Calculated properties

formula, space group, system, theory, remark, result
Ag2AuSb, "P4/mmm, No. 123", -, r2SCAN, -, electric field gradient Vzz at Au -1.28 ×10²¹ V/m²; Au-site field-gradient asymmetry parameter 0.00; absolute value of the nuclear quadrupole coupling constant of gold 16.9 MHz; highest-frequency Au NQR line 8.44 MHz
ScZrFe10, Pmmm, -, r2SCAN+SOC, -, magnetocrystalline anisotropy constant 0.017 MJ/m³; E_MCA 0.0017 meV per magnetic atom
Pd5AuTe, "P4/mmm, No. 123", gold-197 Mössbauer spectra, r2SCAN, -, Au quadrupole splitting 0.10 mm/s; electric field gradient Vzz at Au 0.98 ×10²¹ V/m²; Au-site field-gradient asymmetry parameter 0.00
Sc3MgRu2, P4/mmm, "neutral Sc vacancy, site 2g at 0 0 0.29, Sc-rich", r2SCAN, ends as Mg on Sc's site beside a vacancy of Mg, total moment difference (final − initial) 0.0 Bohr magnetons
In4Se3S, P63mc, holes, HSE06+SOC, -, thermoelectric power at 300 K and a carrier density of 1e+19 cm⁻³ 244 μV/K; thermoelectric power at 300 K and a carrier density of 1e+21 cm⁻³ 16 μV/K
LuNi4P2, "P42/mnm, No. 136", -, r2SCAN, -, energy of the lowest plasmon mode 19.30 eV
RuIn3, "P42/mnm, No. 136", "C_In center, 4c site (0, 0.5, 0)", DD-RSH-CAM, -, (0/+) defect level above the top of the valence band 0.19 eV; (0/+) defect level below the bottom of the conduction band 0.19 eV
Zr3Pd2Pt, "P21/m, No. 11", -, r2SCAN, -, convex hull distance ΔE_hull 5 meV atom⁻¹
PbUO2(SeO3)2, "Pmc21, No. 26", "substitutional vanadium on the U site, at the chemical potential limit most favorable to the defect", r2SCAN with HSE06 band edges, further charges may be stable, E_form (EF at midgap) 1.33 eV
SrHg2O2Cl2, "P21/c, No. 14", "F_O center, 4e site (0.33, 0.08, 1.0), in equilibrium with the decomposition products of the host", r2SCAN with HSE06 band edges, -, E_form (EF at midgap) 0.99 eV
Mg0.75Cu0.25O, "Fm-3m, No. 225", randomly mixed alloy, HSE06, -, calculated VBM–CBM gap 3.06 eV
K2NiF4-type Sr2TiO4, -, "V_Ti center, at the chemical potential limit most favorable to the defect", r2SCAN with HSE06 band edges, -, formation energy E_f of the defect with charge +4 for a Fermi level at the top of the valence band 2.67 eV